optB88-vdW predicts that a neutral S vacancy (6-fold site) in Bi2S3 [P-1] (30-atom cell, Bi-rich) (remark: doubtful: it includes the strain energy of another functional's geometry) has a formation energy E_f of 1.4 eV.

rVV10 predicts that a neutral vacant Se site (site 1 of 6) in SnGeSSe₃ [P3m1] (36-atom cell, μ_i = μ_i(pure element)) (remark: doubtful: it relaxed to a cell whose proportions differ from the given one's by over 8%) has a formation energy E_f of 0.9 eV.

GGA-PBEsol predicts that a neutral vacant N site (site 1 of 2) in Sc₂N [R-3m] (24-atom supercell, N-rich conditions) has a formation energy E_f of 4.8 eV.

SevenNet-l3i5 (machine-learned potential) gives a neutral Sn-on-Au antisite defect in AuCu₃Sn₂Bi₂ [P3m1] (32-atom cell, μ_i = μ_i(pure element)) a formation energy E_f of 0.7 eV.

HSE06 gives a neutral vacant S site (4-fold site) in CaGaAlS₄ [Cmcm] (56-atom cell, μ_i = μ_i(pure element)) (remark: doubtful: it includes the strain energy of another functional's geometry) a formation energy E_f of 3.5 eV.

PET-OMat-S (machine-learned potential) predicts that a neutral Pt-on-Ni antisite defect (site 1 of 2) in CoPtNi₆ [P-6m2] (24-atom cell, μ_i = μ_i(pure element)) has a formation energy E_f of 0.0 eV.

HSE06 predicts that a neutral vacant B site (next to 4 N) in B₃N₂As [I-4m2] (30-atom cell, μ_i = μ_i(pure element)) (remark: doubtful: it includes the strain energy of another functional's geometry) has a formation energy E_f of 0.4 eV.

r²SCAN gives a neutral Cu-on-Pt antisite in BaPt3Cu2 [P6/mmm] (36-atom cell, from the pure elements) a formation energy E_f of 0.7 eV.

GGA-PBEsol gives a neutral vacant Cd site (site 2 of 3) in Cd₃Hg₃Se₂Te₄ [P1] (24-atom cell, μ_i = μ_i(pure element)) a formation energy E_f of 1.9 eV.

r²SCAN predicts that a neutral vacant C site in Zr₄AuSnC₂ [P-6m2] (32-atom cell, μ_i = μ_i(pure element)) has a formation energy E_f of 2.9 eV.

HSE06 predicts that a neutral Hf vacancy (next to 12 Al and 4 Hf) in Hf3NbAl8 [R3m] (48-atom cell, from the pure elements) (remark: doubtful: it includes the strain energy of another functional's geometry) has a formation energy E_f of 3.1 eV.

HSE06 gives a neutral He interstitial in Pb2Bi2S3Po2 [P-3m1] (36-atom cell, from the pure elements) (remark: doubtful: it includes the strain energy of another functional's geometry) a formation energy E_f of 0.4 eV.

HSE06 predicts that a neutral Ca-on-Ag antisite defect in Ca₄Pt₃Ag [R-3m] (32-atom cell, μ_i = μ_i(pure element)) (remark: doubtful: it includes the strain energy of another functional's geometry) has a formation energy E_f of 0.9 eV.

r²SCAN predicts that a neutral Nb-on-Co antisite defect in NbRuCoNi [Pmmm] (32-atom cell, μ_i = μ_i(pure element)) (remark: doubtful: it includes the strain energy of another functional's geometry) has a formation energy E_f of 1.3 eV.

r²SCAN gives a neutral Mg-on-Cu antisite defect in Mg₃Y₂Cu [R-3m] (24-atom cell, μ_i = μ_i(pure element)) a formation energy E_f of -0.1 eV.

r²SCAN predicts that a neutral Ta-on-Mo antisite defect (next to 8 Mo) in Ta₃Mo₅ [P4/mmm] (32-atom supercell, Ta-rich conditions) has a formation energy E_f of -0.5 eV.

WC predicts that a neutral In-on-Pt antisite defect in SrMg₂PtIn [I4mm] (25-atom cell, μ_i = μ_i(pure element)) (remark: doubtful: it includes the strain energy of another functional's geometry) has a formation energy E_f of 1.2 eV.

PET-MAD-S 1.6+D3(BJ) (machine-learned potential) gives a neutral Zn vacancy (site 1 of 2) in MgHg3Zn2Te6 [P3m1] (36-atom cell, from the pure elements) a formation energy E_f of 2.6 eV.

r²SCAN+rVV10 gives a neutral Ni vacancy in Mo2CoNi [I4/mmm] (32-atom cell, from the pure elements) (remark: doubtful: it includes the strain energy of another functional's geometry) a formation energy E_f of 2.4 eV.

PET-OMAD-S (machine-learned potential) gives a neutral vacant Ag site in BaSrPdAg [F-43m] (32-atom cell, μ_i = μ_i(pure element)) a formation energy E_f of 0.2 eV.

SevenNet-l3i5 (machine-learned potential) predicts that a neutral vacant B site in NaSr₃Be₃B₃O₉F₄ [R3m] (46-atom cell, μ_i = μ_i(pure element)) has a formation energy E_f of 9.5 eV.

r²SCAN+D3(BJ)-ATM predicts that a neutral Al-on-Rh antisite defect in RhCu₂Al₄ [Cmmm] (42-atom cell, μ_i = μ_i(pure element)) (remark: doubtful) has a formation energy E_f of 3.1 eV.

r²SCAN predicts that a neutral vacant S site (3-fold site) in AuSbS₂ [P-1] (32-atom cell, μ_i = μ_i(pure element)) (remark: doubtful: it includes the strain energy of another functional's geometry) has a formation energy E_f of 1.6 eV.

HSE06 gives the neutral Al self-interstitial in Sc₃PtGa₂Al₃ [P-62m] (27-atom cell, μ_i = μ_i(pure element)) (remark: doubtful: it includes the strain energy of another functional's geometry) a formation energy E_f of 4.1 eV.

GGA-PBEsol gives a neutral vacant Pb site (next to 3 S and 3 Te) in Pb₃S₂Te [P-1] (24-atom cell, μ_i = μ_i(pure element)) a formation energy E_f of 2.0 eV.

r²SCAN gives a neutral O interstitial in Ba2WAlO6 [I4/mmm] (30-atom cell, from the pure elements) a formation energy E_f of 4.1 eV.

GGA-PBEsol gives a neutral vacant Au site in CaAu₄Ag₂ [I4/mmm] (28-atom cell, μ_i = μ_i(pure element)) a formation energy E_f of 0.9 eV.

HSE06 gives a neutral Ga-on-In antisite (site 3 of 3) in In5GaSb6 [P2] (24-atom cell, from the pure elements) (remark: doubtful: it includes the strain energy of another functional's geometry) a formation energy E_f of 0.1 eV.

GGA-PBEsol predicts that a neutral Te interstitial in Pd2Te3 [P-3m1] (30-atom cell, Te-rich) has a formation energy E_f of 1.7 eV.

PET-MAD-S 1.6 (machine-learned potential) gives a neutral Cu vacancy in Ag7Cu2 [C2/m] (36-atom cell, Cu-rich) a formation energy E_f of 0.5 eV.

HSE06 gives a neutral Sr-on-Pt antisite defect (4-fold site) in Sr₂Pt₄Si₃ [C2] (36-atom cell, μ_i = μ_i(pure element)) (remark: doubtful: it includes the strain energy of another functional's geometry) a formation energy E_f of 2.4 eV.

PET-OMAD-S (machine-learned potential) predicts that a neutral Mg-on-Sc antisite defect in MgScAu₂ [P6₃/mmc] (32-atom cell, μ_i = μ_i(pure element)) has a formation energy E_f of 0.9 eV.